Calculations on MeSH adsorbed on bare NiSi(010), in the setting Pnma, whose b is the shortest axis (coverage 0.89 per nm², intact) with r2SCAN+rVV10 (remark: the thin slab distorts; the surface is metastable, as it has a lower form; at best metastable, as a reacted form is lower in r2SCAN+rVV10) yield a closest bonding distance of adsorbate S to surface Ni of 2.26 Å, a maximum adsorption-induced S–H bond length change of 0.007 Å, a maximum adsorption-induced S–C bond length change of 0.003 Å and a maximum adsorption-induced C–H bond length change of 0.002 Å.
With RPBE, we obtain for H2S on unpassivated, bare Ni(100) (coverage 1.04 per nm², intact) (remark: at best metastable, as a reacted form is lower in r2SCAN+rVV10) a closest bonding distance of adsorbate S to surface Ni of 2.19 Å.
With vdW-DF2, we obtain for MeSH adsorbed on bare NiAl(110) (coverage 1.08 per nm², intact) a closest bonding distance of adsorbate S to surface Ni of 2.50 Å.